DFT results

Task: estimate the harmonic transition-state theory on rev-vdW-DF2 result for the reaction SiH3SiH* → SiH3* + SiH* on Si-terminated TiSi(210) (axes b < c < a) (remark: this method missed its lab check on barriers).
Answer: log10 of the rate constant of the forward reaction in s⁻¹ at 200 °C 9.3, log10 of the rate constant of the forward reaction in s⁻¹ at 300 °C 9.9, log10 of the rate constant of the forward reaction in s⁻¹ at 400 °C 10.3 and log10 of the reverse rate constant in s⁻¹ at 300 °C, per site at unit coverages 10.9

Task: estimate the harmonic transition-state theory on r²SCAN+rVV10//rev-vdW-DF2 result for *RuO<sub>2</sub> → *RuO + *O on CO*-precovered Ru(0001), 3.9 CO* nm⁻² (lateral cell area: 1.02 nm²) (remark: the same calculation in rev-vdW-DF2 missed its lab check on clean surfaces' barriers).
Answer: log10 of the rate constant of the forward reaction in s⁻¹ at 200 °C 7.4, log10 of the rate constant of the forward reaction in s⁻¹ at 300 °C 8.3, log10 of the rate constant of the forward reaction in s⁻¹ at 400 °C 8.9 and log10 of the reverse rate constant in s⁻¹ at 300 °C, per site at unit coverages 3.1

Task: estimate the harmonic transition-state theory on optB88-vdW//rev-vdW-DF2 result for the dissociation of adsorbed CHNH into adsorbed HCN and H on Rh(111) (remark: the same calculation in rev-vdW-DF2 missed its lab check on barriers).
Answer: log10 of the rate constant of the forward reaction in s⁻¹ at 200 °C 2.6, log10 of the rate constant of the forward reaction in s⁻¹ at 300 °C 4.5, log10 of the rate constant of the forward reaction in s⁻¹ at 400 °C 5.9 and log10 of the reverse rate constant in s⁻¹ at 300 °C, per site at unit coverages 4.8

Q: What does harmonic transition-state theory on r²SCAN+rVV10//rev-vdW-DF2 give for the reaction PhEt* → cyclo[C(CHCH3)CHCHCHCHCH]* + H* on Mo(110) (PhEt: ethylbenzene) (remark: the same calculation in rev-vdW-DF2 missed its lab check on barriers)?
A: The log10 of the rate constant of the forward reaction in s⁻¹ at 200 °C is 11.9, the log10 of the rate constant of the forward reaction in s⁻¹ at 300 °C is 12.0, the log10 of the rate constant of the forward reaction in s⁻¹ at 400 °C is 12.1, the log10 of the reverse rate constant in s⁻¹ at 300 °C, per site at unit coverages is 4.3 and the log10 of the reaction probability per gas-surface collision at 300 °C is 0.0.

Q: What does harmonic transition-state theory on optB88-vdW//rev-vdW-DF2 give for the reaction chain-C6* → 2 CCC* on Ni/Si-terminated NiSi(111) (chain-C6: a chain of bare carbon atoms) (remark: the same calculation in rev-vdW-DF2 missed its lab check on barriers; the surface itself rearranges; the barrier may be too low, as DFT didn't follow the whole path)?
A: The log10 of the rate constant of the forward reaction in s⁻¹ at 200 °C is -2.1, the log10 of the rate constant of the forward reaction in s⁻¹ at 300 °C is 0.6, the log10 of the rate constant of the forward reaction in s⁻¹ at 400 °C is 2.6 and the log10 of the reverse rate constant in s⁻¹ at 300 °C, per site at unit coverages is -4.5.

Task: estimate the harmonic transition-state theory on rev-vdW-DF2 result for CH<sub>3</sub>CH_ad → CH<sub>2</sub>CH_ad + H_ad on δ-Ni<sub>2</sub>Si (100) (Ni-terminated, axes b < a < c) (remark: this method missed its lab check on barriers).
Answer: log10 of the rate constant of the forward reaction in s⁻¹ at 200 °C 10.3, log10 of the rate constant of the forward reaction in s⁻¹ at 300 °C 10.7, log10 of the rate constant of the forward reaction in s⁻¹ at 400 °C 11.0 and log10 of the reverse rate constant in s⁻¹ at 300 °C, per site at unit coverages 9.7

Task: estimate the harmonic transition-state theory on RPBE//rev-vdW-DF2 result for Ta(NH<sub>2</sub>)F<sub>2</sub>* → Ta(NH<sub>2</sub>)F* + F* on the N-terminated ε-TaN(10-11) surface.
Answer: log10 of the rate constant of the forward reaction in s⁻¹ at 200 °C 8.7, log10 of the rate constant of the forward reaction in s⁻¹ at 300 °C 9.5, log10 of the rate constant of the forward reaction in s⁻¹ at 400 °C 10.0 and log10 of the reverse rate constant in s⁻¹ at 300 °C, per site at unit coverages 4.6

Task: estimate the harmonic transition-state theory on r²SCAN+rVV10//rev-vdW-DF2 result for the reaction Al(CH3)2ClF* → Al(CH3)ClF* + CH3* on Al/Ir-terminated IrAl(110) (remark: the same calculation in rev-vdW-DF2 missed its lab check on barriers; the saddle has no imaginary mode on a rigid slab; the barrier may be too low, as DFT didn't follow the whole path).
Answer: log10 of the rate constant of the forward reaction in s⁻¹ at 200 °C 13.0, log10 of the rate constant of the forward reaction in s⁻¹ at 300 °C 12.9, log10 of the rate constant of the forward reaction in s⁻¹ at 400 °C 12.9 and log10 of the reverse rate constant in s⁻¹ at 300 °C, per site at unit coverages 6.7

Task: estimate the harmonic transition-state theory on r²SCAN+rVV10//rev-vdW-DF2 result for bond scission in Mo(NH<sub>3</sub>)Cl<sub>2</sub>* to give MoCl<sub>2</sub>* and NH<sub>3</sub>* on a β-Mo<sub>2</sub>N(001) slab terminated by Mo and N atoms (remark: the same calculation in rev-vdW-DF2 missed its lab check on barriers).
Answer: log10 of the rate constant of the forward reaction in s⁻¹ at 200 °C 4.0, log10 of the rate constant of the forward reaction in s⁻¹ at 300 °C 5.7 and log10 of the rate constant of the forward reaction in s⁻¹ at 400 °C 6.9

Q: What does harmonic transition-state theory on RPBE//rev-vdW-DF2 give for the reaction Al(CH3)(Cp)* → Al(CH3)* + (Cp)* on Al-terminated Al3Ta(110) (remark: the saddle has no imaginary mode on a rigid slab)?
A: The log10 of the rate constant of the forward reaction in s⁻¹ at 200 °C is 10.5, the log10 of the rate constant of the forward reaction in s⁻¹ at 300 °C is 10.9, the log10 of the rate constant of the forward reaction in s⁻¹ at 400 °C is 11.2 and the log10 of the reverse rate constant in s⁻¹ at 300 °C, per site at unit coverages is 9.0.

Task: estimate the harmonic transition-state theory on RPBE//rev-vdW-DF2 result for scission of SiH<sub>2</sub>Cl<sub>2</sub>* into SiH<sub>2</sub>Cl* and Cl* on the (011) face of PtSi terminated by Si (axes b < a < c) (remark: the reactant is unbound in this method, so this means little).
Answer: log10 of the rate constant of the forward reaction in s⁻¹ at 200 °C 5.4, log10 of the rate constant of the forward reaction in s⁻¹ at 300 °C 6.6 and log10 of the rate constant of the forward reaction in s⁻¹ at 400 °C 7.4

Q: What does harmonic transition-state theory on r²SCAN+rVV10//rev-vdW-DF2 give for the reaction CH3NCH* → CH3N* + CH* on Si/Ti-terminated C54-TiSi2(131) (axes a < b < c) (remark: the same calculation in rev-vdW-DF2 missed its lab check on barriers; the surface itself rearranges)?
A: The log10 of the rate constant of the forward reaction in s⁻¹ at 200 °C is 1.8, the log10 of the rate constant of the forward reaction in s⁻¹ at 300 °C is 3.9, the log10 of the rate constant of the forward reaction in s⁻¹ at 400 °C is 5.4 and the log10 of the reverse rate constant in s⁻¹ at 300 °C, per site at unit coverages is -6.6.